formula & functional & C–H distance in the transition state, breaking bond [Å] & ν$_{imag}$ of the transition state (magnitude, slab frozen) [cm^-1] & Bader charge on the adsorbate in the transition state (net) [e] & ΔZPE‡ (forward) [eV] \\
\hline
the reaction CCHCH2CHCCH2CH2CHO* → CCHCH2CCCH2CH2CHO* + H* on Ru(0001) & rev-vdW-DF2 & 1.44 & 661 & -1.43 & -0.07 \\